Calculated properties

Within ωB97M-V/SMD//B3LYP-D4, the Si(OH)2F-NHSiH3 + N(CH3)4⁺/OH⁻ reaction in water (Si–N cleavage, silicon nitride cluster model) (3 further explicit waters, etchant at 1 mol/L, its parts already together, associative path) (remark: this method missed its lab check; in ωB97M-V/SMD it lies below a neighboring minimum, so is no barrier from that side) is found to have a TS3 free energy referenced to the free reactants (H transfer, 25 °C) of -1.1 kJ mol⁻¹. The band of the Si-O stretch of OH bonded to Hf and Si (one mode per cell) at the reacting site after the step O-H* + Hf(NEtMe)4 → O-Hf(NEtMe)3* + HNEtMe on SiO2(101) (α-cristobalite, 4.9 single silanols/nm²) (1.6 nm² cell) was studied in r2SCAN+rVV10 (remark: the product may have lower forms), where its d_avg of the bonds involved in the stretching mode equals 1.649 angstrom, its Cartesian interatomic force constant along the bond equals 22.5 eV/Å² and its relative contribution of the named vibration to the band equals 80 %. Within RPBE ΔSCF on r2SCAN+rVV10 geometries, a C atom (bonded to H and 2 C, and to W of the surface; one of 2 alike) of intact adsorbed benzotriazole on clean (110) surface of tungsten (coverage 0.88 per nm²) (remark: not checked against measurements) is found to have a core-level C 1s binding-energy shift (relative to C bonded to H and 2 C in gaseous benzotriazole, a mean over 2 such atoms, after adding the adsorbate-free surface's work function) of -1.77 eV. O at a vacancy of Pd near Pd on Al's site in Al3Pd2 (space group P-3m1) (replacing one 2d Al atom) was studied in RPBE + defect scattering theory (remark: not checked against measurements), where its direction-averaged residual resistivity per atomic percent in the dilute limit equals 27.8 μΩ cm per at.%.